## NaLaAlSbO6 (R3)
r2SCAN results
ΔE$_f$: -2.65 eV/atom

## TiBi$_2$O$_5$ (Cmc2$_1$, No. 36)
r2SCAN results
ΔE$_f$: -2.07 eV/atom

## ZnInGaAs2S (Cm)
r2SCAN results
ΔE$_f$: -0.54 eV/atom

## AlGaTe$_2$ (P6$_3$mc, No. 186)
r2SCAN+rVV10 results
ΔE$_f$: -0.44 eV/atom

## Cs6Ta5ReOCl4F30 (P1)
r2SCAN+rVV10 results
ΔE$_f$: -3.23 eV/atom

## CuNiCo$_6$B$_4$ (Pm, No. 6)
r2SCAN results
ΔE$_f$: -0.13 eV/atom

## CoFeThSi$_2$ (I$\bar{4}$m2, No. 119)
PBEsol results
ΔE$_f$: -0.82 eV/atom

## In$_4$HgP$_4$S (R3m, No. 160)
r2SCAN+rVV10 results
ΔE$_f$: -0.34 eV/atom

## MoW$_2$Se$_4$S$_2$ (R3m, No. 160)
HSE06+D3 results
ΔE$_f$: -0.73 eV/atom

## NbMg$_2$LaN$_4$ (P3$_1$21, No. 152)
r2SCAN results
ΔE$_f$: -1.27 eV/atom

## Ba3PbTe4 (Pmmm)
r2SCAN+rVV10 results
ΔE$_f$: -1.68 eV/atom

## TiTa2O3 (P4/mmm)
r2SCAN+U results
ΔE$_f$: -2.37 eV/atom